| Compound | System | Theory | Remark | ⁷¹Ga QCC (C_Q) [MHz] |
|---|---|---|---|---|
| low-density a-InGaZnO$_{4}$ model with ρ = 4.75 g·cm⁻³ | Ga atom (bonded to 4 O at 1.78 to 1.86 Å), defect-free, melt-quenched sample 1 | HSE06 on r2SCAN geometries | such values missed their lab check; a learned potential made the glass; the sign means little, as η is near 1 | -14.0 |